DFT results

| compound | symmetry | theory | minimum Zr-Zr distance [angstrom] |
|---|---|---|---|
| α-Zr | P63/mmc | rev-vdW-DF2 | 3.169 |